Within r²SCAN, PtNi8 (space group I4/mmm) is found to have a lowest optical phonon at the zone centre (negative if imaginary) of 136.5 cm⁻¹.
MgSnSi2O6 (space group R3) was studied in SevenNet-l3i5+D3(BJ) (machine-learned potential), where its lowest optical phonon at the zone centre (negative if imaginary) equals 144.0 cm⁻¹.
ScCoCuIn (space group F-43m) was studied in MACE-MPA-0 (machine-learned potential), where its lowest optical phonon at the zone centre (negative if imaginary) equals 95.54 cm⁻¹.
tetragonal HfNb₄N₅ (space group I4/m) was studied in GGA-PBEsol, where its lowest optical phonon at the zone centre (negative if imaginary) equals 123.7 cm⁻¹.
BiGaO3 (space group P21/c) was studied in GGA-PBEsol, where its lowest optical phonon at the zone centre (negative if imaginary) equals 39.91 cm⁻¹.
monoclinic Al₂NP (space group Cm) was studied in GGA-PBEsol, where its lowest optical phonon at the zone centre (negative if imaginary) equals 116.0 cm⁻¹.
Within GGA-PBEsol, orthorhombic HfNiSi₃ (space group Cmmm) is found to have a lowest optical phonon at the zone centre (negative if imaginary) of 62.63 cm⁻¹.
Within MACE-MPA-0 (machine-learned potential), Bi3SbSe6 (space group P21/m) is found to have a lowest optical phonon at the zone centre (negative if imaginary) of 12.40 cm⁻¹.
tetragonal Mg₂Pd₃Zn (space group P4/mmm) was studied in GGA-PBEsol, where its lowest optical phonon at the zone centre (negative if imaginary) equals 84.96 cm⁻¹.
Within r²SCAN, rhombohedral Y₂GaTe (space group R-3m) is found to have a lowest optical phonon at the zone centre (negative if imaginary) of 116.6 cm⁻¹.
tetragonal Pt₃Cu₄ (space group I4/mmm) was studied in GGA-PBEsol, where its lowest optical phonon at the zone centre (negative if imaginary) equals 61.73 cm⁻¹.
orthorhombic Zr₃CAs (space group Cmcm) was studied in GGA-PBEsol, where its lowest optical phonon at the zone centre (negative if imaginary) equals 117.0 cm⁻¹.
HfZrSbAs (space group P-6m2) was studied in GGA-PBEsol, where its lowest optical phonon at the zone centre (negative if imaginary) equals 81.44 cm⁻¹.
hexagonal Sr₂Mg₆Sn₃ (space group P-62m) was studied in GGA-PBEsol, where its lowest optical phonon at the zone centre (negative if imaginary) equals 67.68 cm⁻¹.
Within r²SCAN, tetragonal Mg₂LaSnGe (space group I4mm) is found to have a lowest optical phonon at the zone centre (negative if imaginary) of 76.83 cm⁻¹.
Within GGA-PBEsol, trigonal Ag₄CuIn₃ (space group P3m1) is found to have a lowest optical phonon at the zone centre (negative if imaginary) of 29.13 cm⁻¹.
Within PET-MAD-S 1.6 (machine-learned potential), tetragonal SrCa₂Ga₂ (space group I4/mmm) is found to have a lowest optical phonon at the zone centre (negative if imaginary) of 77.35 cm⁻¹.
Within PET-OMat-S (machine-learned potential), tetragonal FeCuAl (space group P4/nmm) is found to have a lowest optical phonon at the zone centre (negative if imaginary) of 127.9 cm⁻¹.
Ni2CuAl2 (space group R3m) was studied in GGA-PBEsol, where its lowest optical phonon at the zone centre (negative if imaginary) equals 86.34 cm⁻¹.
Within GGA-PBEsol, tetragonal Hf₂RuSi₂ (space group P4/mbm) is found to have a lowest optical phonon at the zone centre (negative if imaginary) of 55.09 cm⁻¹.
Within PET-OMat-S (machine-learned potential), Pt2Cu5Ge (space group Pbam) is found to have a lowest optical phonon at the zone centre (negative if imaginary) of 51.58 cm⁻¹.
Ru2CoNi2Al3 (space group R3m) was studied in SevenNet-0 (machine-learned potential), where its lowest optical phonon at the zone centre (negative if imaginary) equals 97.17 cm⁻¹.
Within PET-MAD-S 1.6 (machine-learned potential), monoclinic PdGa₃Sn (space group P2₁/m) is found to have a lowest optical phonon at the zone centre (negative if imaginary) of 35.86 cm⁻¹.
Within DFT-LDA, tetragonal VNi₂Zn (space group P4/mmm) is found to have a lowest optical phonon at the zone centre (negative if imaginary) of 154.9 cm⁻¹.
Within PET-OMat-S (machine-learned potential), Pd2Zn3Al2 (space group C2/m) is found to have a lowest optical phonon at the zone centre (negative if imaginary) of 97.04 cm⁻¹.
Within GGA-PBEsol, orthorhombic V₉Cu (space group Cmmm) is found to have a lowest optical phonon at the zone centre (negative if imaginary) of 42.70 cm⁻¹.
Within PET-OMat-S (machine-learned potential), trigonal Mn₂Ga₂Sn (space group P-3m1) is found to have a lowest optical phonon at the zone centre (negative if imaginary) of 74.59 cm⁻¹.
Y3PdAg2 (space group P4/mmm) was studied in GGA-PBEsol, where its lowest optical phonon at the zone centre (negative if imaginary) equals 59.78 cm⁻¹.
monoclinic Na₂Li₂HfO₄ (space group C2/m) was studied in SevenNet-l3i5+D3(BJ) (machine-learned potential), where its lowest optical phonon at the zone centre (negative if imaginary) equals 143.5 cm⁻¹.
tetragonal BaAuZn₂Si (space group I4mm) was studied in PET-OMat-S (machine-learned potential), where its lowest optical phonon at the zone centre (negative if imaginary) equals 80.69 cm⁻¹.
Within GGA-PBEsol, TaRuCo2 (space group I4/mmm) is found to have a lowest optical phonon at the zone centre (negative if imaginary) of 164.2 cm⁻¹.
Within GGA-PBEsol, CaScPt2Al (space group I-4m2) is found to have a lowest optical phonon at the zone centre (negative if imaginary) of 91.29 cm⁻¹.